Calculated properties

crystal  method  remark  activation energy for migration of the Bi interstitial or interstitialcy along [001] [eV]  activation energy for migration of the Bi interstitial or interstitialcy along [1-30] [eV]
grain boundary diffusion of Bi along the Σ5 (310)[001] symmetric tilt grain boundary in fcc Cu  GGA-PBEsol  the same calculation in r2SCAN missed its lab check; may depend on the cell's width  1.33  1.55